clean Si(001)-2×1, reaction GeH4(g) → GeH3* + H* (dissociative adsorption; GeH3 goes to the Ge atom and H to the Si atom) at neighbouring atoms of two dimers in one row (bare Si and bare Ge), 2.36 nm² cell by HSE06-D3(BJ)//r2SCAN+rVV10 (remark: not checked against measurements) → reactant adsorption energy (negative if bound) -0.59 eV
amorphous SiO2 surface with 1.4 free OH/nm², etch step (*O)3Si(OH) + HCl(g) → (*O)2SiCl(OH) + *OH (HCl breaking the Si-O back bond), at the Si that starts bonded to O at 1.62, O at 1.64, O at 1.64 and O at 1.66 Å, whose 1.66 Å bond breaks, 1.45 nm² cell by r2SCAN+rVV10 (remark: not checked against measurements; one patch of a glass that a learned potential made; one site of one small amorphous model; the surface is metastable, as it has a lower form) → E_ads of the reactant (negative if bound) -0.50 eV
biaxially strained (−3.0%) clean Si(001)-(2×1), reaction SiH2Cl2(g) → SiH2Cl* + Cl* (dissociative adsorption; the two halves go to the two atoms of one dimer) at whichever two nearby dimer atoms give the lowest path (bare Si and bare Si), 2.22 nm² cell by r2SCAN+rVV10 (remark: not checked against measurements) → reactant adsorption energy (negative if bound) -0.46 eV, reaction energy from separated reactants to product -2.28 eV
hydroxylated monoclinic ZrO2(-111), with 4.5 bridging OH per nm², reaction O-H* + MoO2Cl2 → O-MoO2Cl* + HCl (first ligand exchange), 1.33 nm² cell by rev-vdW-DF2//r2SCAN+rVV10 (remark: not checked against measurements) → reactant adsorption energy (negative if bound) -2.14 eV, reaction energy after desorption of the gaseous product, relative to the separated reactants -1.67 eV, energy of reaction from isolated reactants to adsorbed products, before any product desorbs -2.02 eV, E_des of the gaseous product 0.35 eV
GaF3(01-12) at its fivefold site, ligand transfer F* + Al(CH3)3 → CH3* + AlF(CH3)2, which hands CH3 to a top Ga atom (originally bonded to 5 F), 2.01 nm² cell by RPBE//r2SCAN+rVV10 (remark: not checked against measurements; a ligand has nearly transferred in the adsorbed state) → reactant adsorption energy before reaction (negative means binding) -1.20 eV
hydroxylated monoclinic HfO2(-111), with 2.3 terminal OH and 2.3 bridging OH per nm², reaction O-H* + HfCp(NMe2)3 → O-Hf(NMe2)3* + CpH (first ligand exchange), 1.31 nm² cell by RPBE//r2SCAN+rVV10 (remark: not checked against measurements) → reactant adsorption energy (negative if bound) 1.67 eV, reaction energy after desorption of the gaseous product, relative to the separated reactants -0.44 eV, energy of reaction from isolated reactants to adsorbed products, before any product desorbs -0.14 eV, E_des of the gaseous product -0.31 eV
H-terminated Si(001)-(2×1) except at the reaction site, reaction Ge2H6(g) → GeH3* + GeH3* (dissociative adsorption; GeH3 goes to the Si atom and GeH3 to the As atom) at the two atoms of one dimer (bare Si and bare As), 2.36 nm² cell by HSE06-D3(BJ)//r2SCAN+rVV10 (remark: not checked against measurements) → reactant adsorption energy (negative if bound) -0.64 eV
Cl-covered Ge(111), reaction H(g) + Cl* → HCl(g) (abstraction by a radical) at a surface Ge atom, 1.25 nm² cell by HSE06-D3(BJ)//r2SCAN+rVV10 (remark: not checked against measurements) → reactant adsorption energy (negative if bound) -0.02 eV, reaction energy after desorption of the gaseous product, relative to the separated reactants -0.87 eV, energy of reaction from isolated reactants to adsorbed products, before any product desorbs -1.05 eV, E_des of the gaseous product 0.18 eV
otherwise H-covered 4H-SiC(000-1) with bilayer steps, reaction Al(CH3)3(g) → Al(CH3)2* + CH3* (dissociative adsorption; Al(CH3)2 goes to the C atom and CH3 to the Si atom) at an atom of a step's edge and a top atom bonded to it (bare Si and bare C), 2.62 nm² cell by ωB97M-V//r2SCAN+rVV10 (remark: not checked against measurements) → reactant adsorption energy (negative if bound) -1.73 eV, reaction energy from separated reactants to product -3.47 eV
Ag (111) surface, no adsorbates, etch step HCl(g) → Cl (on 3 Ag) + H (on 3 Ag) (HCl breaking its H-Cl bond), 1.15 nm² cell by RPBE//r2SCAN+rVV10 (remark: not checked against measurements) → reactant adsorption energy before reaction (negative means binding) 0.09 eV, reaction energy relative to the separated reactants 0.00 eV
β-Si3N4(0001) with 6.0 NH2 and 6.0 NH per nm², reaction N-WCl4* + NH3 → N-WCl3(NH2)* + HCl (co-reactant's ligand exchange; following N-H* + WCl5 → N-WCl4* + HCl; the grafted W is bonded to one N of the surface; one surface proton has also moved), 1.50 nm² cell by ωB97M-V//r2SCAN+rVV10 (remark: not checked against measurements) → reactant adsorption energy (negative if bound) -1.00 eV, reaction energy after desorption of the gaseous product, relative to the separated reactants 0.74 eV, energy change from the separated reactants to the separated products, at the energetically preferred site found 0.57 eV, energy of reaction from isolated reactants to adsorbed products, before any product desorbs 0.25 eV, E_des of the gaseous product 0.49 eV
amorphous InGaZnO4 surface with 6.9 OH groups per square nanometer, reaction O-GaCl2* + H2O → O-GaCl(OH)* + HCl (co-reactant's ligand exchange; following O-H* + GaCl3 → O-GaCl2* + HCl; the grafted Ga is bonded to one O and one OH of the surface), 1.16 nm² cell by r2SCAN+rVV10 (remark: not checked against measurements; one patch of a glass that a learned potential made) → E_ads before reaction (negative = bound) -0.99 eV, ΔE from infinitely separated reactants to infinitely separated products 0.74 eV, E_rxn at the preferred site among those considered (non-interacting reactants to non-interacting products) 0.49 eV, E(adsorbed products before desorption) − E(separated reactants) 0.20 eV, desorption energy E_des of the gaseous product 0.54 eV
clean anatase TiO2(101) surface, etch step *TiBr + HBr(g) → *TiBr-Br + H (on 1 O) (HBr splitting its H-Br bond; once the site has reacted with 1 HBr), 1.16 nm² cell by r2SCAN+rVV10 (remark: not checked against measurements) → E_ads of the reactant (negative if bound) -0.73 eV
pseudomorphic Si0.25Ge0.75(001)-2×1 on the Si lattice (−3.0% strain), with co-adsorbed H on sites surrounding the reaction site, reaction Si2H6(g) → SiH3* + SiH3* (dissociative adsorption) at the two atoms of one dimer (bare Si and bare Si), 2.36 nm² cell by rev-vdW-DF2//r2SCAN+rVV10 (remark: not checked against measurements; one random arrangement of the alloy) → reactant adsorption energy (negative if bound) -0.45 eV, reaction energy from separated reactants to product -2.35 eV
α-AlF3(01-12) with one added AlF3 unit, ligand transfer F* + SiBr4 → Br* + SiFBr3, which hands Br to the added Al atom (originally bonded to 5 F), 1.92 nm² cell by HSE06-D3(BJ)//r2SCAN+rVV10 (remark: not checked against measurements) → reactant adsorption energy before reaction (negative means binding) -0.76 eV, energy of reaction from the isolated reactants to the adsorbed products, without desorption -0.47 eV, ΔE_rxn (separated reactants → separated products, lowest-energy surface configuration found) -0.17 eV
GaN(10-10), with one NH2 on each top Ga and one H on each top N, reaction N-H* + GaMe3 → N-GaMe2* + CH4 (first ligand exchange), 0.99 nm² cell by RPBE//r2SCAN+rVV10 (remark: not checked against measurements) → reactant adsorption energy (negative if bound) 0.15 eV, reaction energy after desorption of the gaseous product, relative to the separated reactants -0.56 eV, energy change from the separated reactants to the separated products, at the energetically preferred site found -0.57 eV, energy of reaction from isolated reactants to adsorbed products, before any product desorbs -0.43 eV, E_des of the gaseous product -0.13 eV
hydroxylated α-Al2O3(0001) with 15.3 bridging OH/nm², reaction O-H* + Zr(NMe2)4 → O-Zr(NMe2)3* + HNMe2 (first ligand exchange), 1.37 nm² cell by ωB97M-V//r2SCAN+rVV10 (remark: not checked against measurements) → reactant adsorption energy (negative if bound) -1.40 eV, reaction energy after desorption of the gaseous product, relative to the separated reactants -2.27 eV, energy of reaction from isolated reactants to adsorbed products, before any product desorbs -2.21 eV